First-principles data

[LDA] RuRh3 (Pmmm) (remark: doubtful): mean magnitude of the group velocity on the Fermi surface = 4.607 10⁵ m/s
[GGA-PBEsol] Ag2CuIn (I4/mmm) (remark: doubtful): mean magnitude of the group velocity on the Fermi surface = 11.81 10⁵ m/s
[MS-B86bl] orthorhombic lanthanum cadmium silicide La2CdSi (Pmmm) (remark: doubtful): mean magnitude of the group velocity on the Fermi surface = 3.020 10⁵ m/s
[LDA] B2 iron monosilicide, +2% biaxial strain in the (110) plane (remark: doubtful): mean magnitude of the group velocity on the Fermi surface = 1.644 10⁵ m/s